According to DFT-r2SCAN, Ca3Cu7Ag2 [R-3m] has a lightness (L*) of 84, an a* coordinate in CIELAB color space of 4, a CIELAB b* of 9 and a CIELAB chroma C* of 10.
At the DFT-r2SCAN level, monoclinic HfZr<sub>2</sub>Ni<sub>4</sub>P<sub>4</sub> [Pm] shows a lightness (L*) of 76, an a* coordinate in CIELAB color space of -2, a CIELAB b* of 3 and a CIELAB chroma C* of 4.
According to DFT-r2SCAN, monoclinic Ti<sub>6</sub>C<sub>3</sub>O<sub>2</sub>N [C2/m] has a lightness (L*) of 67, an a* coordinate in CIELAB color space of 16, a CIELAB b* of 16 and a CIELAB chroma C* of 23.
According to DFT-r2SCAN, tetragonal Hf<sub>4</sub>IrSi [P4/mcc] has a lightness (L*) of 77, an a* coordinate in CIELAB color space of 1, a CIELAB b* of 6 and a CIELAB chroma C* of 6.